Calculated properties

We ran DFT-r2SCAN on Co3MnMgSc in R3m and found that its net magnetization is 1.21 Bohr magnetons per atom.
When HfLi4O4 in Cmcm is calculated with DFT-HSE06, the net magnetization is 0.00 Bohr magnetons per atom.
We ran DFT-PBE on PtMnSr2O6 in Fm-3m and found that its net magnetization is 0.38 Bohr magnetons per atom.
We ran DFT-PBEsol on Ra2LaBiO6 in R-3 and found that its net magnetization is 0.00 Bohr magnetons per atom.
When Lu2Sn2O7 in Fd-3m is calculated with r2SCANh, the net magnetization is 0.00 Bohr magnetons per atom.
When beta-manganese monosulfide in F-43m is calculated with DFT-HSE06, the net magnetization is 0.00 Bohr magnetons per atom.
We ran DFT-PBEsol on calcite-type aluminum orthoborate and found that its net magnetization is 0.00 Bohr magnetons per atom.
When CaO2 in P6/mmm is calculated with DFT-PBE, the net magnetization is 0.00 Bohr magnetons per atom.
We ran DFT-r2SCAN on MnMoP2 in P63/mmc and found that its net magnetization is 0.00 Bohr magnetons per atom.
We ran DFT-PBE on NaVN2 in R-3m and found that its net magnetization is 0.00 Bohr magnetons per atom.
When CuRbBr3 in Pm-3m is calculated with DFT-PBEsol, the net magnetization is 0.00 Bohr magnetons per atom.
We ran DFT-r2SCAN on Ir4EuB4 in P42/n and found that its net magnetization is 0.00 Bohr magnetons per atom.